Relaxed structures from a DFT study of W on Si's site at the threading edge (a-type) dislocation in SiC (P63mc)

They can include metastable forms and reference structures, such as a clean host or a free molecule. Learned potentials proposed many of the starting structures, and made any amorphous part.

The defect in the dipole's cell (C240Si239W, charge +1, net moment 1 μB), relaxed in r2SCAN:
480
Lattice="13.9724 -16.1839 0.0157 16.7774 16.1839 -0.0009 0 0 10.0766" pbc="T T T"
Si 3.003 -3.272 0.006
Si 8.899 -3.328 0.01
Si 11.847 -3.198 0.01
Si 9.945 -0.522 0.009
Si 12.962 -0.447 0.01
Si 16.022 -0.396 0.019
Si 26.493 -0.402 0.017
Si 23.318 -0.278 0.033
Si 4.051 2.108 0.013
Si 7.653 2.1 0.025
Si 10.854 2.244 0.007
Si 13.939 2.308 0.007
Si 9.013 4.916 0.003
Si 12.134 4.999 0.003
Si 16.806 13.045 0.001
Si 4.8 -0.774 0.078
Si 7.107 -0.799 0.112
Si 19.182 -0.277 0.081
C 5.953 -3.474 1.849
C 22.641 2.541 1.839
C 19.75 2.561 1.84
C 14.848 -13.967 1.9
C 13.5 -11.274 1.898
C 16.632 -11.314 1.908
C 10.438 -11.242 1.888
C 9.004 -8.584 1.882
C 12.041 -8.601 1.892
C 15.117 -8.591 1.9
C 18.232 -8.568 1.906
C 21.332 -8.534 1.909
C 7.482 -6.007 1.876
C 10.503 -5.956 1.888
C 13.527 -5.904 1.896
C 16.611 -5.851 1.899
C 19.746 -5.735 1.907
C 22.878 -5.723 1.904
C 8.902 -3.358 1.886
C 3.016 -3.268 1.888
C 11.849 -3.221 1.898
C 14.879 -3.169 1.9
C 18 -3.073 1.901
C 24.589 -3.055 1.904
C 21.288 -2.895 1.874
C 7.286 -0.751 1.941
C 4.669 -0.685 1.927
C 1.829 -0.495 1.877
C 10.032 -0.541 1.889
C 12.978 -0.457 1.896
C 16.004 -0.404 1.906
C 26.51 -0.407 1.906
C 29.58 -0.444 1.9
C 4.113 2.095 1.898
C 7.516 2.062 1.906
C 10.786 2.217 1.898
C 13.895 2.295 1.891
C 25.515 2.326 1.879
C 28.52 2.253 1.893
C 16.884 2.371 1.878
C 5.824 4.817 1.894
C 8.982 4.892 1.903
C 12.108 4.978 1.895
C 15.169 5.028 1.887
C 18.165 5.1 1.876
C 21.186 5.134 1.875
C 24.211 5.05 1.874
C 10.465 7.686 1.894
C 13.563 7.7 1.889
C 16.612 7.714 1.883
C 19.65 7.69 1.878
C 22.724 7.65 1.876
C 21.196 10.215 1.874
C 18.172 10.328 1.883
C 12.046 10.398 1.888
C 15.133 10.378 1.886
C 16.81 13.031 1.887
C 13.752 13.066 1.888
C 23.373 -0.269 1.95
C 19.103 -0.238 1.98
Si 13.214 -14.86 2.528
Si 11.926 -12.158 2.525
Si 15.021 -12.185 2.524
Si 10.503 -9.484 2.524
Si 13.565 -9.494 2.526
Si 16.669 -9.497 2.526
Si 19.789 -9.509 2.526
Si 9.001 -6.852 2.523
Si 5.945 -6.818 2.521
Si 12.026 -6.835 2.525
Si 15.087 -6.791 2.525
Si 18.202 -6.723 2.525
Si 21.317 -6.674 2.528
Si 4.444 -4.251 2.515
Si 7.45 -4.292 2.516
Si 10.416 -4.207 2.523
Si 13.402 -4.12 2.526
Si 16.49 -4.048 2.525
Si 26.124 -3.995 2.532
Si 19.68 -3.872 2.526
Si 22.937 -3.881 2.538
Si 5.97 -1.775 2.512
Si 8.721 -1.613 2.524
Si 3.184 -1.508 2.534
Si 11.569 -1.437 2.523
Si 14.564 -1.381 2.52
Si 17.677 -1.284 2.518
Si 24.873 -1.283 2.545
Si 27.989 -1.344 2.532
Si 5.729 0.965 2.47
Si 9.292 1.183 2.508
Si 2.374 1.253 2.506
Si 12.447 1.32 2.518
Si 15.487 1.381 2.517
Si 26.934 1.365 2.527
Si 18.441 1.5 2.496
Si 23.959 1.497 2.516
Si 21.188 1.672 2.506
Si 4.214 3.911 2.502
Si 7.426 3.897 2.502
Si 10.598 4.022 2.514
Si 13.688 4.089 2.519
Si 16.714 4.148 2.514
Si 25.661 4.093 2.52
Si 22.677 4.247 2.513
Si 19.691 4.268 2.513
Si 8.929 6.728 2.516
Si 12.035 6.784 2.519
Si 15.104 6.808 2.519
Si 18.131 6.837 2.518
Si 21.182 6.848 2.52
Si 24.241 6.778 2.519
Si 19.662 9.414 2.52
Si 10.471 9.512 2.515
Si 13.582 9.489 2.518
Si 16.637 9.47 2.52
Si 15.25 12.149 2.519
Si 18.262 12.078 2.521
Si 17.055 14.804 2.517
W 21.438 -0.906 2.621
C 5.951 -1.864 4.329
C 21.168 1.747 4.322
C 13.262 -14.865 4.427
C 11.945 -12.168 4.421
C 15.038 -12.188 4.425
C 10.508 -9.497 4.415
C 13.573 -9.501 4.422
C 16.676 -9.497 4.429
C 19.792 -9.521 4.435
C 9.001 -6.867 4.406
C 5.941 -6.829 4.401
C 12.025 -6.848 4.416
C 15.085 -6.797 4.425
C 18.208 -6.722 4.432
C 21.321 -6.684 4.435
C 4.438 -4.28 4.388
C 7.451 -4.324 4.392
C 10.411 -4.235 4.406
C 13.383 -4.136 4.42
C 16.48 -4.055 4.43
C 26.147 -4.007 4.434
C 22.956 -3.922 4.446
C 19.713 -3.842 4.437
C 8.745 -1.691 4.404
C 3.227 -1.53 4.408
C 11.522 -1.465 4.417
C 14.494 -1.408 4.417
C 28.048 -1.357 4.426
C 17.57 -1.328 4.406
C 24.952 -1.304 4.426
C 21.856 -1.187 4.416
C 5.667 1.052 4.417
C 9.264 1.181 4.425
C 2.411 1.257 4.417
C 12.39 1.308 4.423
C 15.419 1.372 4.421
C 23.999 1.444 4.405
C 26.981 1.351 4.421
C 18.332 1.541 4.406
C 4.217 3.922 4.412
C 7.415 3.87 4.417
C 10.582 4.01 4.418
C 13.665 4.074 4.419
C 16.684 4.144 4.413
C 25.672 4.07 4.415
C 22.681 4.228 4.393
C 19.671 4.258 4.395
C 8.922 6.713 4.419
C 12.029 6.771 4.418
C 15.096 6.798 4.414
C 18.124 6.828 4.403
C 21.177 6.836 4.397
C 24.239 6.767 4.404
C 19.659 9.401 4.398
C 10.475 9.494 4.42
C 13.588 9.479 4.415
C 16.642 9.462 4.407
C 15.274 12.138 4.411
C 18.279 12.067 4.401
C 17.109 14.788 4.412
Si 14.881 -13.972 5.049
Si 10.449 -11.254 5.045
Si 13.514 -11.282 5.045
Si 16.637 -11.319 5.041
Si 9.003 -8.596 5.043
Si 12.041 -8.613 5.044
Si 15.116 -8.599 5.044
Si 18.233 -8.581 5.046
Si 21.33 -8.554 5.048
Si 7.477 -6.027 5.042
Si 10.494 -5.976 5.044
Si 13.514 -5.918 5.045
Si 16.6 -5.863 5.046
Si 19.75 -5.753 5.045
Si 22.898 -5.764 5.049
Si 5.948 -3.52 5.047
Si 8.889 -3.416 5.049
Si 3.042 -3.283 5.035
Si 11.816 -3.241 5.045
Si 14.842 -3.186 5.047
Si 4.783 -0.704 5.003
Si 26.599 -0.412 5.05
Si 23.538 -0.284 5.036
Si 7.5 2.018 5.04
Si 4.112 2.108 5.024
Si 10.751 2.211 5.042
Si 28.559 2.244 5.049
Si 13.838 2.287 5.048
Si 19.736 2.535 5.045
Si 22.636 2.491 5.034
Si 5.821 4.802 5.032
Si 8.97 4.866 5.03
Si 12.092 4.966 5.038
Si 15.146 5.026 5.042
Si 24.212 5.035 5.041
Si 18.154 5.095 5.041
Si 21.183 5.115 5.028
Si 22.719 7.639 5.039
Si 10.466 7.664 5.034
Si 13.562 7.692 5.038
Si 16.613 7.709 5.039
Si 19.65 7.681 5.037
Si 21.194 10.2 5.04
Si 18.184 10.321 5.036
Si 12.063 10.384 5.037
Si 15.148 10.37 5.038
Si 16.846 13.022 5.037
Si 13.794 13.058 5.036
Si 17.978 -3.089 5.055
Si 24.638 -3.074 5.057
Si 21.39 -2.977 5.063
Si 7.257 -1.013 5.097
Si 9.955 -0.559 5.066
Si 1.91 -0.504 5.058
Si 12.888 -0.469 5.052
Si 29.653 -0.451 5.055
Si 15.849 -0.386 5.06
Si 18.621 -0.092 5.13
Si 25.542 2.306 5.051
Si 16.805 2.397 5.06
C 14.867 -13.967 6.943
C 13.506 -11.27 6.934
C 16.629 -11.309 6.937
C 10.443 -11.243 6.93
C 9.007 -8.573 6.922
C 12.04 -8.594 6.931
C 15.115 -8.588 6.937
C 18.233 -8.579 6.944
C 21.333 -8.547 6.947
C 7.483 -5.996 6.916
C 10.493 -5.943 6.925
C 13.519 -5.898 6.934
C 16.609 -5.853 6.942
C 19.746 -5.746 6.943
C 22.876 -5.732 6.948
C 5.949 -3.497 6.908
C 3.035 -3.28 6.905
C 8.867 -3.346 6.915
C 11.812 -3.217 6.928
C 14.857 -3.167 6.935
C 17.995 -3.078 6.944
C 24.59 -3.059 6.95
C 5.127 -0.784 6.877
C 6.767 -0.806 6.891
C 2.031 -0.509 6.94
C 9.804 -0.546 6.944
C 12.869 -0.465 6.937
C 29.674 -0.45 6.942
C 15.908 -0.411 6.941
C 26.594 -0.416 6.939
C 18.941 -0.316 6.9
C 23.545 -0.328 6.908
C 4.109 2.114 6.927
C 7.587 2.092 6.938
C 10.798 2.231 6.938
C 28.544 2.249 6.938
C 13.88 2.294 6.939
C 25.525 2.307 6.935
C 16.87 2.36 6.942
C 19.747 2.572 6.902
C 22.639 2.554 6.893
C 5.832 4.797 6.933
C 8.997 4.902 6.926
C 12.112 4.987 6.93
C 15.168 5.031 6.929
C 18.163 5.114 6.917
C 24.212 5.064 6.917
C 21.184 5.174 6.896
C 10.469 7.686 6.93
C 13.567 7.706 6.928
C 16.614 7.724 6.921
C 19.647 7.71 6.912
C 22.724 7.673 6.914
C 21.194 10.224 6.912
C 18.179 10.337 6.916
C 12.049 10.401 6.93
C 15.142 10.386 6.924
C 16.842 13.033 6.92
C 13.773 13.068 6.925
C 21.299 -2.867 6.953
Si 4.574 -2.493 7.547
Si 22.335 0.861 7.541
Si 21.201 3.485 7.547
Si 16.523 -13.112 7.57
Si 13.36 -13.047 7.569
Si 11.994 -10.365 7.565
Si 15.084 -10.391 7.566
Si 18.229 -10.435 7.568
Si 8.97 -10.306 7.564
Si 7.49 -7.709 7.562
Si 10.523 -7.698 7.564
Si 13.566 -7.69 7.565
Si 16.659 -7.676 7.566
Si 19.773 -7.619 7.566
Si 22.875 -7.588 7.571
Si 5.954 -5.18 7.564
Si 8.96 -5.092 7.568
Si 11.965 -5.002 7.564
Si 15.018 -4.969 7.565
Si 18.126 -4.897 7.564
Si 24.485 -4.862 7.568
Si 21.304 -4.787 7.565
Si 7.337 -2.543 7.57
Si 10.241 -2.327 7.566
Si 13.25 -2.257 7.565
Si 16.321 -2.206 7.567
Si 26.253 -2.189 7.57
Si 19.5 -2.082 7.554
Si 23.07 -2.074 7.568
Si 3.753 0.341 7.568
Si 8.085 0.338 7.588
Si 0.558 0.446 7.561
Si 11.229 0.454 7.573
Si 14.285 0.517 7.578
Si 25.161 0.546 7.573
Si 28.208 0.483 7.573
Si 17.282 0.605 7.601
Si 20.118 0.894 7.552
Si 5.841 2.926 7.571
Si 9.127 3.094 7.561
Si 12.279 3.196 7.565
Si 27.081 3.18 7.568
Si 15.32 3.26 7.574
Si 24.14 3.337 7.558
Si 18.258 3.39 7.564
Si 7.389 5.773 7.555
Si 10.521 5.864 7.557
Si 13.616 5.92 7.56
Si 16.645 5.975 7.561
Si 19.662 5.997 7.558
Si 22.718 5.962 7.559
Si 21.189 8.514 7.559
Si 12.02 8.6 7.556
Si 15.098 8.615 7.558
Si 18.142 8.595 7.557
Si 19.725 11.16 7.557
Si 13.631 11.288 7.555
Si 16.701 11.264 7.556
Si 18.419 13.902 7.556
Si 15.377 13.961 7.555
C 8.96 -10.3 9.444
C 7.493 -7.693 9.442
C 5.959 -5.149 9.435
C 4.517 -2.478 9.429
C 7.396 -2.5 9.437
C 3.562 0.369 9.436
C 8.286 0.378 9.445
C 20.413 0.882 9.436
C 22.036 0.871 9.429
C 24.109 3.339 9.423
C 18.299 3.387 9.426
C 21.203 3.529 9.411
C 16.659 5.978 9.445
C 19.665 6.012 9.436
C 22.722 5.978 9.435
C 21.193 8.525 9.44
C 18.138 8.602 9.444
C 19.711 11.166 9.445
C 16.683 11.274 9.449
C 18.367 13.914 9.447
C 15.325 13.969 9.45
C 14.428 -15.725 9.461
C 16.493 -13.102 9.473
C 13.321 -13.037 9.463
C 11.981 -10.356 9.457
C 15.073 -10.383 9.467
C 18.23 -10.433 9.474
C 10.526 -7.689 9.452
C 13.57 -7.678 9.461
C 16.664 -7.666 9.467
C 19.773 -7.603 9.473
C 22.875 -7.576 9.475
C 8.978 -5.073 9.45
C 11.983 -4.984 9.459
C 15.039 -4.952 9.463
C 18.141 -4.88 9.466
C 24.468 -4.851 9.469
C 21.303 -4.776 9.465
C 10.295 -2.302 9.455
C 13.307 -2.238 9.461
C 16.379 -2.188 9.466
C 26.198 -2.182 9.469
C 19.559 -2.066 9.469
C 23.004 -2.074 9.475
C 11.347 0.476 9.454
C 14.397 0.529 9.465
C 28.117 0.491 9.465
C 17.463 0.594 9.48
C 25.019 0.553 9.473
C 5.847 2.887 9.468
C 9.164 3.111 9.468
C 12.326 3.21 9.462
C 27.041 3.19 9.452
C 15.372 3.27 9.455
C 7.392 5.779 9.462
C 10.535 5.877 9.461
C 13.633 5.93 9.455
C 12.018 8.61 9.455
C 15.096 8.622 9.45
C 13.612 11.297 9.451
Si 14.816 -13.962 10.087
Si 13.486 -11.263 10.085
Si 16.613 -11.305 10.088
Si 10.424 -11.23 10.082
Si 9.001 -8.564 10.081
Si 12.036 -8.586 10.082
Si 15.111 -8.582 10.084
Si 18.231 -8.576 10.084
Si 21.333 -8.541 10.087
Si 7.483 -5.973 10.081
Si 10.501 -5.934 10.083
Si 13.528 -5.887 10.082
Si 16.616 -5.844 10.081
Si 19.744 -5.749 10.081
Si 22.877 -5.73 10.08
Si 5.95 -3.433 10.065
Si 14.889 -3.152 10.084
Si 18.023 -3.062 10.077
Si 24.563 -3.044 10.082
Si 21.286 -2.913 10.053
Si 1.899 -0.498 10.07
Si 29.589 -0.44 10.09
Si 25.471 2.328 10.078
Si 28.494 2.259 10.085
Si 16.941 2.378 10.08
Si 19.821 2.567 10.06
Si 22.584 2.554 10.06
Si 5.832 4.795 10.072
Si 15.191 5.045 10.079
Si 18.188 5.12 10.076
Si 24.196 5.066 10.075
Si 21.19 5.195 10.081
Si 10.476 7.694 10.074
Si 13.572 7.716 10.076
Si 16.62 7.73 10.077
Si 19.652 7.724 10.078
Si 22.728 7.685 10.078
Si 21.199 10.245 10.078
Si 18.169 10.343 10.078
Si 12.043 10.411 10.071
Si 15.133 10.394 10.075
Si 13.74 13.08 10.074

The defect in the dipole's cell (C240Si239W, charge -1, net moment 1 μB), relaxed in r2SCAN:
480
Lattice="13.9724 -16.1839 0.0157 16.7774 16.1839 -0.0009 0 0 10.0766" pbc="T T T"
Si 19.75 -5.745 0.015
Si 22.872 -5.729 0.02
Si 3.003 -3.272 0.006
Si 8.901 -3.329 0.009
Si 11.852 -3.197 0.008
Si 24.551 -3.038 0.025
Si 21.295 -2.901 0.038
Si 9.949 -0.523 0.006
Si 26.484 -0.399 0.032
Si 29.585 -0.439 0.017
Si 4.049 2.108 0.011
Si 7.653 2.099 0.023
Si 25.462 2.323 0.012
Si 28.487 2.258 0.013
Si 9.013 4.914 0.001
Si 12.035 10.414 0
Si 16.802 13.046 0.003
Si 13.731 13.083 0.003
Si 4.803 -0.774 0.077
Si 7.109 -0.801 0.111
Si 19.175 -0.265 0.082
Si 23.305 -0.282 0.092
C 5.954 -3.474 1.85
C 22.631 2.549 1.85
C 19.743 2.582 1.827
C 14.844 -13.966 1.902
C 13.497 -11.273 1.9
C 16.629 -11.314 1.909
C 10.434 -11.241 1.891
C 9.002 -8.584 1.883
C 12.039 -8.601 1.893
C 15.116 -8.59 1.901
C 18.23 -8.572 1.908
C 21.331 -8.542 1.911
C 7.482 -6.007 1.876
C 10.503 -5.958 1.887
C 13.528 -5.903 1.896
C 16.613 -5.85 1.9
C 19.744 -5.746 1.914
C 22.88 -5.735 1.915
C 8.904 -3.361 1.885
C 3.017 -3.266 1.888
C 11.849 -3.222 1.896
C 14.881 -3.167 1.897
C 18.001 -3.067 1.901
C 24.581 -3.058 1.918
C 21.294 -2.913 1.92
C 7.29 -0.758 1.938
C 4.671 -0.685 1.927
C 1.831 -0.494 1.877
C 10.032 -0.543 1.886
C 12.972 -0.457 1.89
C 15.985 -0.397 1.893
C 26.516 -0.406 1.916
C 29.583 -0.443 1.903
C 4.108 2.095 1.897
C 7.511 2.059 1.904
C 10.784 2.215 1.893
C 13.89 2.297 1.882
C 25.506 2.331 1.888
C 28.516 2.255 1.897
C 16.87 2.385 1.857
C 5.821 4.813 1.894
C 8.98 4.887 1.902
C 12.106 4.976 1.891
C 15.163 5.034 1.879
C 18.159 5.109 1.867
C 21.184 5.143 1.871
C 24.205 5.051 1.877
C 10.466 7.679 1.895
C 13.561 7.702 1.887
C 16.609 7.719 1.88
C 19.648 7.695 1.875
C 22.723 7.653 1.876
C 21.196 10.217 1.874
C 18.172 10.331 1.883
C 12.044 10.397 1.893
C 15.131 10.38 1.887
C 16.809 13.032 1.889
C 13.749 13.066 1.894
C 23.402 -0.252 1.963
C 19.035 -0.204 1.956
Si 13.206 -14.859 2.53
Si 11.919 -12.159 2.527
Si 15.017 -12.184 2.525
Si 10.501 -9.486 2.525
Si 13.565 -9.493 2.527
Si 16.67 -9.496 2.527
Si 19.789 -9.509 2.527
Si 9.001 -6.855 2.523
Si 5.944 -6.819 2.521
Si 12.029 -6.835 2.525
Si 15.093 -6.786 2.526
Si 18.209 -6.719 2.528
Si 21.32 -6.673 2.531
Si 4.444 -4.251 2.515
Si 7.452 -4.293 2.516
Si 10.419 -4.209 2.522
Si 13.409 -4.117 2.524
Si 16.503 -4.037 2.524
Si 26.109 -3.99 2.539
Si 19.708 -3.856 2.527
Si 22.902 -3.861 2.542
Si 5.973 -1.775 2.511
Si 8.725 -1.616 2.521
Si 3.185 -1.506 2.534
Si 11.572 -1.436 2.52
Si 14.565 -1.376 2.516
Si 17.663 -1.271 2.512
Si 27.982 -1.34 2.537
Si 5.719 0.97 2.47
Si 9.294 1.18 2.505
Si 2.369 1.254 2.507
Si 12.45 1.319 2.512
Si 15.49 1.383 2.508
Si 26.919 1.362 2.531
Si 18.431 1.525 2.484
Si 23.937 1.475 2.522
Si 21.175 1.663 2.5
Si 4.211 3.912 2.502
Si 7.424 3.896 2.501
Si 10.598 4.02 2.51
Si 13.689 4.088 2.512
Si 25.652 4.086 2.523
Si 16.71 4.151 2.504
Si 22.668 4.239 2.518
Si 19.687 4.273 2.506
Si 8.928 6.726 2.516
Si 12.033 6.782 2.517
Si 15.101 6.809 2.515
Si 18.128 6.839 2.514
Si 21.18 6.847 2.518
Si 24.237 6.772 2.52
Si 19.66 9.414 2.519
Si 10.463 9.511 2.519
Si 13.577 9.491 2.518
Si 16.633 9.472 2.519
Si 18.26 12.079 2.522
Si 15.243 12.152 2.521
Si 17.054 14.806 2.519
Si 24.837 -1.272 2.552
W 21.256 -0.809 2.798
C 5.955 -1.863 4.328
C 21.116 1.619 4.337
C 13.258 -14.864 4.43
C 11.941 -12.167 4.423
C 15.035 -12.187 4.426
C 10.506 -9.498 4.416
C 13.572 -9.5 4.423
C 16.674 -9.497 4.429
C 19.79 -9.524 4.436
C 9 -6.87 4.407
C 5.942 -6.828 4.401
C 12.027 -6.848 4.417
C 15.088 -6.793 4.426
C 18.21 -6.723 4.436
C 21.323 -6.692 4.44
C 4.44 -4.278 4.388
C 7.453 -4.324 4.392
C 10.415 -4.236 4.406
C 13.389 -4.133 4.419
C 16.49 -4.043 4.429
C 26.152 -4.013 4.441
C 19.723 -3.849 4.446
C 8.752 -1.694 4.402
C 3.23 -1.527 4.409
C 11.531 -1.465 4.415
C 14.514 -1.4 4.413
C 28.053 -1.356 4.432
C 17.604 -1.292 4.403
C 24.969 -1.31 4.439
C 5.659 1.053 4.416
C 9.265 1.178 4.422
C 2.407 1.258 4.418
C 12.39 1.307 4.417
C 15.417 1.37 4.41
C 23.985 1.431 4.417
C 26.974 1.351 4.427
C 18.316 1.576 4.381
C 4.214 3.922 4.412
C 7.413 3.868 4.415
C 10.582 4.007 4.415
C 13.665 4.072 4.412
C 25.665 4.066 4.418
C 16.678 4.152 4.402
C 22.665 4.203 4.398
C 19.668 4.272 4.386
C 8.922 6.708 4.42
C 12.031 6.765 4.417
C 15.094 6.801 4.409
C 18.121 6.834 4.399
C 21.178 6.838 4.396
C 24.234 6.758 4.406
C 19.659 9.404 4.398
C 10.483 9.477 4.424
C 13.59 9.478 4.416
C 16.642 9.465 4.406
C 15.275 12.14 4.413
C 18.281 12.069 4.402
C 17.11 14.79 4.415
C 22.978 -3.964 4.455
C 21.974 -1.289 4.482
Si 14.873 -13.972 5.05
Si 10.438 -11.26 5.047
Si 13.508 -11.282 5.046
Si 16.633 -11.317 5.042
Si 8.997 -8.604 5.043
Si 12.039 -8.613 5.045
Si 15.116 -8.595 5.045
Si 18.233 -8.576 5.047
Si 21.331 -8.551 5.049
Si 7.477 -6.029 5.042
Si 10.495 -5.979 5.044
Si 13.519 -5.915 5.044
Si 16.609 -5.852 5.046
Si 19.756 -5.741 5.048
Si 5.95 -3.52 5.046
Si 8.894 -3.418 5.048
Si 3.042 -3.282 5.035
Si 11.823 -3.241 5.042
Si 14.855 -3.177 5.042
Si 18 -3.061 5.048
Si 4.787 -0.701 5.002
Si 12.91 -0.471 5.045
Si 15.914 -0.394 5.041
Si 18.853 -0.076 5.001
Si 7.502 2.017 5.039
Si 4.106 2.11 5.023
Si 10.757 2.208 5.038
Si 13.849 2.28 5.039
Si 16.812 2.395 5.041
Si 22.581 2.434 5.018
Si 19.74 2.532 5.009
Si 5.819 4.804 5.031
Si 8.971 4.865 5.028
Si 12.096 4.961 5.033
Si 15.149 5.026 5.033
Si 24.194 5.016 5.041
Si 18.154 5.095 5.031
Si 21.179 5.109 5.024
Si 22.717 7.635 5.038
Si 10.471 7.659 5.035
Si 13.563 7.692 5.036
Si 16.612 7.71 5.035
Si 19.649 7.679 5.034
Si 21.194 10.2 5.039
Si 18.183 10.322 5.035
Si 12.062 10.383 5.04
Si 15.146 10.372 5.038
Si 16.844 13.023 5.038
Si 13.79 13.059 5.039
Si 22.907 -5.774 5.053
Si 24.635 -3.078 5.06
Si 21.434 -2.985 5.074
Si 7.265 -1.016 5.096
Si 9.964 -0.561 5.063
Si 1.909 -0.504 5.058
Si 29.648 -0.452 5.057
Si 26.59 -0.419 5.054
Si 23.518 -0.321 5.055
Si 28.546 2.241 5.052
Si 25.517 2.293 5.054
C 14.864 -13.967 6.944
C 13.503 -11.27 6.936
C 16.627 -11.309 6.937
C 10.44 -11.243 6.932
C 9.005 -8.575 6.923
C 12.04 -8.594 6.931
C 15.115 -8.587 6.938
C 18.233 -8.58 6.945
C 21.333 -8.551 6.948
C 7.483 -5.996 6.916
C 10.494 -5.944 6.925
C 13.521 -5.897 6.934
C 16.613 -5.849 6.943
C 19.749 -5.748 6.949
C 5.951 -3.497 6.907
C 3.036 -3.278 6.905
C 8.869 -3.347 6.915
C 11.816 -3.217 6.926
C 14.862 -3.165 6.933
C 18.003 -3.072 6.944
C 5.13 -0.783 6.876
C 6.771 -0.807 6.89
C 2.032 -0.508 6.94
C 9.809 -0.547 6.94
C 12.877 -0.466 6.931
C 15.921 -0.412 6.925
C 26.598 -0.415 6.947
C 29.675 -0.449 6.946
C 18.963 -0.31 6.856
C 23.564 -0.328 6.938
C 4.107 2.113 6.927
C 7.588 2.09 6.936
C 10.8 2.229 6.933
C 28.541 2.25 6.941
C 13.881 2.292 6.929
C 25.523 2.306 6.94
C 16.871 2.36 6.924
C 22.632 2.546 6.888
C 19.748 2.576 6.883
C 5.831 4.795 6.933
C 8.997 4.899 6.924
C 12.112 4.984 6.926
C 15.167 5.032 6.921
C 18.16 5.118 6.908
C 24.207 5.06 6.917
C 21.182 5.174 6.894
C 10.47 7.681 6.931
C 13.566 7.705 6.927
C 16.612 7.727 6.918
C 19.646 7.711 6.91
C 22.723 7.673 6.914
C 21.194 10.225 6.912
C 18.178 10.339 6.915
C 12.049 10.398 6.935
C 15.141 10.387 6.925
C 16.841 13.035 6.922
C 13.772 13.069 6.93
C 22.878 -5.742 6.957
C 24.591 -3.062 6.96
C 21.309 -2.888 6.972
Si 4.575 -2.492 7.546
Si 20.126 0.892 7.539
Si 18.262 3.384 7.547
Si 21.197 3.477 7.54
Si 16.519 -13.111 7.571
Si 13.353 -13.048 7.571
Si 11.988 -10.367 7.566
Si 15.081 -10.39 7.566
Si 18.228 -10.432 7.568
Si 8.963 -10.312 7.564
Si 7.488 -7.712 7.562
Si 10.521 -7.701 7.564
Si 13.567 -7.688 7.565
Si 16.661 -7.67 7.566
Si 19.775 -7.613 7.569
Si 22.876 -7.587 7.575
Si 5.954 -5.182 7.563
Si 8.961 -5.094 7.567
Si 11.968 -5.002 7.563
Si 15.024 -4.964 7.563
Si 18.135 -4.887 7.565
Si 24.481 -4.861 7.577
Si 21.308 -4.779 7.583
Si 7.34 -2.544 7.569
Si 10.247 -2.329 7.564
Si 13.26 -2.256 7.56
Si 16.335 -2.2 7.56
Si 26.245 -2.187 7.578
Si 19.517 -2.066 7.551
Si 23.068 -2.071 7.592
Si 3.753 0.341 7.567
Si 8.09 0.337 7.586
Si 0.555 0.446 7.563
Si 11.239 0.452 7.568
Si 14.305 0.513 7.564
Si 25.157 0.542 7.591
Si 28.202 0.481 7.578
Si 17.32 0.591 7.557
Si 22.341 0.854 7.559
Si 5.84 2.926 7.57
Si 9.13 3.092 7.558
Si 12.286 3.192 7.559
Si 27.071 3.176 7.572
Si 15.328 3.255 7.56
Si 24.127 3.326 7.556
Si 7.39 5.774 7.554
Si 10.524 5.862 7.555
Si 13.618 5.918 7.555
Si 16.646 5.973 7.554
Si 19.661 5.992 7.553
Si 22.714 5.956 7.557
Si 21.187 8.511 7.557
Si 12.019 8.6 7.558
Si 15.096 8.615 7.556
Si 18.141 8.594 7.555
Si 19.724 11.16 7.556
Si 13.627 11.29 7.558
Si 16.699 11.265 7.556
Si 18.417 13.903 7.556
Si 15.372 13.962 7.558
C 8.956 -10.301 9.445
C 7.492 -7.693 9.442
C 5.959 -5.149 9.434
C 8.979 -5.075 9.45
C 4.518 -2.478 9.429
C 7.397 -2.502 9.436
C 3.564 0.368 9.436
C 8.286 0.376 9.442
C 11.347 0.475 9.449
C 17.459 0.602 9.449
C 20.408 0.889 9.43
C 22.035 0.868 9.444
C 15.368 3.274 9.441
C 24.103 3.337 9.425
C 18.296 3.393 9.411
C 21.203 3.532 9.405
C 13.63 5.931 9.45
C 16.656 5.982 9.438
C 19.663 6.015 9.431
C 22.72 5.98 9.434
C 21.192 8.526 9.439
C 15.093 8.624 9.449
C 18.137 8.604 9.442
C 19.71 11.168 9.445
C 18.368 13.914 9.448
C 14.43 -15.724 9.463
C 16.491 -13.102 9.474
C 13.319 -13.036 9.465
C 11.979 -10.356 9.458
C 15.072 -10.382 9.467
C 18.228 -10.435 9.474
C 10.524 -7.69 9.452
C 13.569 -7.677 9.462
C 16.665 -7.665 9.468
C 19.773 -7.607 9.475
C 22.875 -7.583 9.479
C 11.984 -4.985 9.458
C 15.041 -4.951 9.462
C 18.145 -4.877 9.468
C 24.466 -4.852 9.478
C 21.304 -4.779 9.484
C 10.296 -2.304 9.453
C 13.308 -2.238 9.457
C 16.381 -2.185 9.461
C 26.195 -2.18 9.478
C 19.564 -2.057 9.476
C 23.003 -2.075 9.499
C 14.396 0.53 9.453
C 28.12 0.493 9.469
C 25.023 0.56 9.485
C 5.845 2.884 9.467
C 9.162 3.108 9.465
C 12.325 3.209 9.455
C 27.038 3.192 9.456
C 7.391 5.774 9.462
C 10.534 5.873 9.459
C 12.016 8.609 9.456
C 13.609 11.298 9.455
C 16.682 11.276 9.45
C 15.325 13.97 9.453
Si 14.812 -13.962 10.089
Si 13.483 -11.263 10.086
Si 16.611 -11.304 10.088
Si 10.419 -11.234 10.084
Si 8.998 -8.568 10.082
Si 12.035 -8.587 10.083
Si 15.112 -8.579 10.084
Si 18.233 -8.574 10.086
Si 21.333 -8.541 10.09
Si 7.483 -5.975 10.081
Si 10.503 -5.936 10.082
Si 13.533 -5.884 10.082
Si 16.624 -5.837 10.082
Si 5.95 -3.434 10.065
Si 14.898 -3.146 10.081
Si 18.035 -3.05 10.081
Si 1.899 -0.497 10.071
Si 12.968 -0.446 10.081
Si 16.031 -0.389 10.083
Si 10.857 2.242 10.079
Si 13.943 2.307 10.074
Si 16.942 2.376 10.06
Si 22.576 2.548 10.072
Si 19.818 2.57 10.055
Si 5.831 4.795 10.071
Si 12.133 4.997 10.075
Si 15.19 5.044 10.07
Si 18.186 5.118 10.069
Si 24.19 5.059 10.078
Si 21.187 5.191 10.079
Si 10.474 7.693 10.076
Si 13.569 7.716 10.074
Si 16.617 7.73 10.074
Si 19.65 7.723 10.076
Si 22.727 7.683 10.078
Si 21.198 10.244 10.078
Si 18.167 10.343 10.077
Si 15.128 10.396 10.076
